First-principles data

According to r2SCAN meta-GGA, a Si dangling bond (three O back bonds) near the SiO₂/Si(111) interface (model 2) (1.2 Å from interface 1 on the amorphous SiO₂ side) (remark: one site in one model; one charge is only metastable; the same calculation in HSE06 missed its lab check) has a (+1/0) charge transition level above the Si VBM of -0.04 eV.